{"formula": "rock-salt NaH", "case": "+1% (001) biaxial strain, out-of-plane dimension fixed", "xc": "PBEsol", "static dielectric constant": 10.1}
{"formula": "rutile TiO2", "sg": "P42/mnm, No. 136", "case": "strained +3.6% in shear between [110] and [001]", "xc": "PBEsol", "remark": "doubtful", "lowest optical phonon at the zone centre (negative if imaginary) [cm⁻¹]": 36.17}